MS1 run on θ-Al2Cu in I4/mcm, no. 140 finished: reflectance at 589 nm = 71.60 %, refractive index at 589 nm = 3.396, extinction coefficient at 589 nm = 5.339, refractive index at 193 nm = 0.541, extinction coefficient at 193 nm = 2.158
DFT (PBEsol) run on cubic MgHfRhGa in F-43m, no. 216 (remark: doubtful: the k-mesh, or the interpolation on it, may be too coarse) finished: reflectance at 589 nm = 41.94 %, refractive index at 589 nm = 3.241, extinction coefficient at 589 nm = 2.084